With rev-vdW-DF2, we obtain for the sublimation Co2(C8H17N2)4(s) → Co2(C8H17N2)4(g) (C8H17N2 has SMILES CC[N-]C(C)=NC(C)(C)C) (molecular crystal, space group P21/c, 4 formula units per primitive cell) (remark: this method missed its lab check on differences between like compounds; this functional's sublimation energies depend on the pseudopotentials) a static sublimation energy without vibrational contributions of 177.6 kJ/mol, a sublimation enthalpy at 298 K, estimated as the static lattice energy magnitude minus 2RT of 172.6 kJ/mol, a negative of the intermolecular contribution to the lattice energy (−U<sub>inter</sub>) of 188.5 kJ/mol and a ΔE<sub>intra</sub> (crystal conformation → relaxed gas-phase conformation) of -10.9 kJ/mol. With r2SCAN+rVV10//rev-vdW-DF2, we obtain for the sublimation Zn3(C5H12N3)3(Et)3(s) → Zn3(C5H12N3)3(Et)3(g) (C5H12N3 has SMILES CN(C)C(=[N-])N(C)C) (molecular crystal, space group P-1, 2 formula units per primitive cell) (remark: the same calculation in rev-vdW-DF2 missed its lab check on differences between like compounds) a static sublimation energy without vibrational contributions of 181.6 kJ/mol and a sublimation enthalpy at 298 K, estimated as the static lattice energy magnitude minus 2RT of 176.6 kJ/mol.